According to r2SCAN, tetragonal AgZnAl2 (P4mm, #99) has an absorption of a small sphere in water (400 to 700 nm) of 6.3 μm²/μm³ and an absorption of a small sphere in water (700 to 1350 nm) of 1.9 μm²/μm³.

At the r2SCAN level, monoclinic Sr8NiAu2 (C2/m, #12) shows a volume of 41.4 Å³ per atom.